First-principles data

With r2SCAN+rVV10, we obtain for oxygen-deficient ferroelectric o-phase HfO2 (Pca2_1), uncompensated, O-site vacancy fraction 3.12% ((111) film at +2% biaxial strain, Hf32O62 cell) a volume per cation site of 33.74 Å³, a mean polar displacement of the anions from their fluorite sites of 0.281 Å and a mean in-plane stress (positive if tensile) of 6.8 GPa.
Calculations on a P(O) center in alpha-aluminium oxide (#167) (charge 0, spin 1/2, about C2 symmetry, nucleus: O with 4 Al at 1.85 to 1.95 Å, 2.95 Å from the atom with the most spin, mean of 2 alike) with r2SCAN on HSE06 geometries (remark: in a test radical the isotropic part was over 25% off the all-electron value) yield an isotropic ¹⁷O hyperfine coupling a of -8.37 MHz and an axial ¹⁷O hyperfine coupling b (A∥ = a + 2b) of -2.57 MHz.